With r2SCAN+rVV10, we obtain for Ag2 Br4 Sr1 (space group C2/m, No. 12) a mean Bader basin volume (Ag) of 22.2 Å³, a mean Bader basin volume (Sr) of 19.6 Å³ and a mean Bader basin volume (Br) of 37.4 Å³.

Calculations on Br3 K1 Li2 (space group Immm, No. 71) with r2SCAN+rVV10 shifted to the HSE06 gap yield a refractive index at 589 nm (along a) of 1.73, a refractive index at 589 nm (along b) of 1.75 and a refractive index at 589 nm (along c) of 1.74.

With r²SCAN, we obtain for Cu1 La1 Ni1 Si2 (space group I-4m2, No. 119) a states at the Fermi level per eV per atom of its element (La 5d) of 0.53, a states at the Fermi level per eV per atom of its element (La 4f) of 0.074, a states at the Fermi level per eV per atom of its element (Ni 3d) of 0.55, a states at the Fermi level per eV per atom of its element (Cu 3d) of 0.12 and a states at the Fermi level per eV per atom of its element (Si 3p) of 0.28.

Calculations on Ca3 N3 Os1 (space group P63/m, No. 176) with r²SCAN yield a plasma frequency of 0.89 eV, a rms Fermi velocity of 1.59 ×10⁵ m/s, a resistivity times mean free path of 122 ×10⁻¹⁶ Ω m², a lowest plasma frequency of 0.66 eV, a highest plasma frequency of 0.98 eV and a resistivity times mean free path along best axis of 112 ×10⁻¹⁶ Ω m².

Calculations on Al1 F6 Ni1 Tl1 (space group P312, No. 149) with HSE yield a sizes of the largest moments within atomic spheres (Ni) of 1.76 μB.

With r2SCAN+rVV10, we obtain for FrTlCl3 (space group Fm-3m) a distance to the next valence band of 1.52 eV.

With r²SCAN, we obtain for Cs1 F6 Hg1 Zn1 (space group Imma, No. 74) a nearest neighbours (Zn–F) of 1.93 Å, a nearest neighbours (Hg–F) of 2.18 Å and a nearest neighbours (Cs–F) of 3.24 Å.

With r2SCAN+rVV10 shifted to the HSE06 gap, we obtain for Cu1 I1 P4 S3 (space group Cmce, No. 64) a calculated onset above band gap of 0.35 eV, an onset of direct absorption at 10 per μm of 3.42 eV, a direct absorption at 589 nm of 0.00 per μm and an efficiency of an ideal solar cell 0.5 μm thick by direct absorption of 7.6 %.